Simulation summary

DFT (r2SCAN) predicts that TiNb (Pm-3m) has an enthalpy of formation of 0.1 eV/atom.
DFT (PBEsol) predicts that GaMoO4F (P4/nmm) has a lattice parameter a of 6.781 Å, a lattice parameter c of 3.987 Å, a D$_{calc}$ of 4.504 g cm⁻³, a mean NN distance of 1.815 Å and a shortest interatomic distance d$_{min}$ of 1.763 Å.
SCAN+rVV10 predicts that neutral $\mathrm{V_{Pt}}$ (site 5 of 5) in La$_{2}$Pt$_{8}$P (Cm) (33-atom simulation cell, with respect to the elemental phases) (remark: doubtful: it includes the strain energy of another functional's geometry) has a formation energy of 2.4 eV.
DFT (r2SCAN) gives In$_{5}$Ga$_{2}$P$_{5}$As$_{2}$ (Imm2) a calculated maximum bandgap in the neighbourhood of the Fermi energy of 0.763 eV and a calculated energy gap between occupied and unoccupied states of 0.763 eV.
MACE-MPA-0 (machine-learned potential) gives $\mathrm{O_{C}}$ in Hf$_{2}$Ti$_{2}$CN$_{3}$ (P4/mmm) (1 out of 4) a substitution energy E$_{sub}$ of -3.4 eV.
DFT (r2SCAN) predicts that Al substituting for Pt (site 1 of 3) in Zr3Pt4 (R-3) (1 in 16) has a lattice parameter a of 12.70 Å, a lattice parameter c of 5.489 Å, an average distance from the dopant site to its 8 nearest neighbors of 2.819 Å and a relative change in volume per atom of 0.317 %.
AM05 gives Au$_{3}$Sn (Cmcm) (remark: doubtful: it includes the strain energy of another functional's geometry) an enthalpy of formation of 0.0 eV/atom.
vdW-DF2 gives the SrCuAs (11$\bar{2}$0) surface (P$\bar{6}$m2) (film thickness 4.2 Å) a calculated direct gap E$_{g}$,dir of 0.181 eV.
DFT (PBEsol) predicts that neutral $\mathrm{V_{Rh}}$ (next to 3 Cu and 9 Rh) in Rh$_{3}$Cu (P$\bar{6}$m2) (Cu-rich case, periodic cell with 36 atoms) has a formation energy of 2.0 eV.
DFT (PBEsol) gives $\mathrm{Ge_{Bi}}$ (site 2 of 2) in CaBi$_{2}$HfO$_{6}$ (R3) (1 out of 6) a net μ$_{spin}$ per cell of 1 μ_B and a maximum spin magnetic moment on a single atom of 0.159 μ_B.
DFT (PBEsol) gives the BaCuSi (1 0 0) surface (P4/nmm) (film thickness 8.3 Å) a γ$_{surf}$ of 0.8 J/m².
hybrid DFT (HSE06) predicts that Ir$_{2}$Rh$_{3}$ (P2$_{1}$/m) (remark: doubtful: it includes the strain energy of another functional's geometry) has an enthalpy of formation of 0.0 eV/atom.
DFT (PBEsol) predicts that a (100)-cut slab of copper(II) niobate (~11 Å thick, indexed on the ordered crystal's axes, outermost O replaced by S) has a DOS near E$_{F}$ (about ±0.2 eV) of 0.294 states/eV per atom, a spin polarization ratio near the Fermi energy of -14.85 % and a maximum spin magnetic moment on a single atom of 0.542 μ_B.
HSE06+D3 predicts that a two-dimensional (2D) nanosheet of titanium(II) chloride (Fmm2) (4 ML) has a calculated direct gap E$_{g}$,dir of 1.629 eV.
HISS predicts that the Sc$_{5}$Ru$_{4}$Rh (1 0 1) surface (P4/mmm) (film thickness 9.3 Å) (remark: doubtful: it includes the strain energy of another functional's geometry) has a γ$_{surf}$ of 2.5 J/m².
OFR2 predicts that In substituting for Cu in Cu3AsS4 (P-43m) (1 in 12) has a DOS near E$_{F}$ (about ±0.4 eV) of 0.368 states/eV per atom.
r2SCAN+rVV10 predicts that the (100) surface of Fe7Ir (I4/mmm) (6.0 Å film) (remark: doubtful) has a spin polarization ratio near the Fermi energy of -59.20 %.
rev-vdW-DF2 predicts that Hf$_{2}$Sn$_{2}$PtSe$_{10}$ (Cm) has a hole effective mass (harmonic mean over directions) of 0.423 m_e.
MACE-MPA-0 (machine-learned potential) predicts that ZrTiGe$_{2}$O$_{8}$ (I$\bar{4}$) has a shear modulus (VRH average) of 67.37 GPa, a VRH-averaged elastic modulus E of 180.7 GPa, a mixing enthalpy with respect to I41/a ZrGeO$_{4}$ and I41/a TiGeO$_{4}$ of 19.39 meV per atom, a ν$_{VRH}$ of 0.341, a polycrystalline longitudinal elastic wave velocity v$_{l}$ of 7.098 km/s and an isotropic aggregate V$_{S}$ of 3.487 km/s.
DFT-LDA predicts that Sr3Ta2TiO9 (P-3m1) has a DOS near E$_{F}$ (about ±0.4 eV) of 0.206 states/eV per atom.
DFT (r2SCAN) predicts that Ti$_{2}$Pd$_{2}$AlSb (I$\bar{4}$2d) (remark: doubtful) has a hole effective mass (harmonic mean over directions) of 1.157 m_e.
DFT (r2SCAN) predicts that HfZrO4 (I41/a) (remark: doubtful: two programs disagree under PBEsol) has a mean NN distance of 2.052 Å, an average nearest-neighbor distance around Hf (CN = 4) of 2.046 Å and an average nearest-neighbor distance around Zr (CN = 4) of 2.082 Å.
r2SCAN+rVV10 gives $\mathrm{As_{W}}$ in wolframite-type nickel tungsten oxide (As doping level: 12.5%) (remark: not the ground state) a net μ$_{spin}$ per cell of 17 μ_B and a maximum spin magnetic moment on a single atom of 1.742 μ_B.
DFT (r2SCAN) predicts that $\mathrm{In_{Ge}}$ in Mg$_{2}$Ge$_{2}$PAs$_{3}$ (C2) (1 out of 8) has a lattice parameter a of 12.58 Å, a unit-cell parameter b of 5.937 Å, a lattice parameter c of 5.891 Å, an average distance from the dopant site to its 4 nearest neighbors of 2.593 Å and a relative change in volume per atom of 1.583 %.